Calculated properties

gaseous Mo(vtms)(CO)4⁻, doublet, anion of: tetracarbonyl(vinyltrimethylsilane)molybdenum
functional: ωB97X-D3(BJ)
length of the shortest bond between central Mo and ligand C: 1.940 Å
longest centre–ligand distance r_max(Mo–C): 2.326 Å
C-Mo-C bond angle (min.): 87 degrees
largest C–Mo–C bond angle: 175 degrees
smallest C-Mo-vtms angle: 90 degrees
largest C-Mo-vtms angle: 168 degrees

orthorhombic molybdenum hemicarbide (Mo2C) (Pbcn), ζ-Fe2N prototype, lattice axes ordered a < c < b, tensile loading along [001], transverse and shear stresses relaxed
functional: DFT (r2SCAN)
remark: past the first instability in r2SCAN
shortest Mo–C bond length at peak stress among bonds present in the unstrained crystal: 2.11 Å
maximum Mo–C bond length at peak stress (bonds as defined in the unstrained crystal): 2.36 Å